Calculated properties

Hf2Pd2Au, (001) film, about 10 Å thick (on the ordered crystal's own axes) | DFT (PBEsol) | lattice constant a 4.909 Å | lattice constant b 14.72 Å | mean distance to the nearest neighbour 2.701 Å | height between the outermost atoms 7.257 Å
AlRuIr3Ta3 in I4/mmm | optB86b-vdW | density of states within about 0.4 eV of the Fermi level 0.708 states/eV per atom
AgBSe2 in I-42d | hybrid DFT (HSE06) | electron effective mass 0.35 electron masses
W6Ta5Hf in Immm, (001) slab, 20.5 Å thin film | DFT-LDA (remark: doubtful: it includes the strain energy of another functional's geometry) | surface energy 3.41 J/m²